DFT results

compound & space group & system & method & remark & theoretical band-gap energy [eV] & lab value \\
\hline
PtV2S6 & C2/m, No. 12 & 2D form, 1 monolayer & r2SCAN+D3(BJ) & - & 0.00 & - \\
Mg2Ir3Zn6 & C2/m & (001) surface, 9.5 Å film & MS1 & - & 0.00 & - \\
Ti6PtTe2 & P-62m, No. 189 & (10-10) surface, 18.7 Å thick film & r2SCAN+SOC & - & 0.00 & - \\
Sr2GeO4 & Fddd, No. 70 & (010) surface, 5.2 Å thick film & hybrid DFT (HSE06) & - & 4.24 & - \\
TaRhP & Pnma, No. 62 & (010) surface, 5.6 Å thick film & DFT (PBEsol) & - & 0.00 & bulk TaRhP (C37 (Co2Si type), Pnma): band gap = 0 eV (a metal, no gap) \\
Cu2CdGeSe2S2 & Fmm2, No. 42 & - & hybrid DFT (HSE06) & - & 1.26 & - \\
YNi2Ge & - & (10-10) thin film, thickness: approx. 10 Å, indexing: ordered cell, substitution: Pt for outermost Ni & hybrid DFT (HSE06) & - & 0.00 & - \\
AgBi3O4Br2 & Amm2, No. 38 & - & HSE12 & - & 3.38 & - \\
LaTlI & P-3m1 & sheet, 2 layers & GW (G₀W₀@PBEsol) & - & 0.48 & - \\
CsO4Br & I4_1/amd, No. 141 & (001) surface, 18.5 Å thick film & r2SCAN+D3(BJ) & - & 4.27 & - \\
SrCu3 & P6_3/mmc, No. 194 & (11-20) surface, 10.4 Å thick film & hybrid DFT (HSE06) & - & 0.00 & - \\
Sr5CaZn6 & Cmmm, No. 65 & (100) surface, 8.0 Å thick film & HISS & - & 0.00 & - \\
Ni6Zn2N & Fm-3m, No. 225 & (111) surface, 4.2 Å thick film & hybrid DFT (HSE06) & - & 0.00 & - \\
Ni4ZnO5 & - & (001) thin film, thickness ≈ 7 Å, indexed as {110} in the underlying cubic cell & PBEsol+DMFT & not the ground state & 2.65 & - \\
YPd3Au4 & Immm & (100) surface, 7.9 Å film & r2SCAN+SOC & - & 0.00 & - \\
W2Rh3Zn & P4/mmm, No. 123 & (110) surface, 3.9 Å thick film & hybrid DFT (HSE06) & - & 0.00 & - \\